Computed values

crystal & case & experiment & theory & valence band maximum below the vacuum level [eV] \\
\hline
AlN & (11$\bar{2}$0) facet, 4.7 Å thin film & AlN (P63mc): ionisation energy = 9.5 eV (air-exposed epitaxial film, unchanged after sputter and anneal, synchrotron ARUPS) & SCAN & 5.59 \\